Calculated properties

Q: What does r²SCAN shifted to the HSE06 gap give for barium hexafluoropalladate (BaPdF6) [R-3, no. 148]?
A: The direct absorption onset at α = 1 μm⁻¹ is 4.59 eV, the theoretical onset–gap separation (E_onset − E_gap) is 0.12 eV, the direct absorption onset at α = 10 μm⁻¹ is 6.07 eV, the absorption coefficient at 589 nm from direct transitions is 0.00 per μm and the maximum theoretical PV efficiency for a 0.5-micrometer-thick absorber (direct absorption only) is 0.0 %.